DFT results

DFT (PBEsol) predicts that FrNa2LiCu2P2 (C2/m) (at 4 GPa) has a maximum first-shell bond length around phosphorus of 2.397 Å and a dilatation ΔV/V of -15.03 %.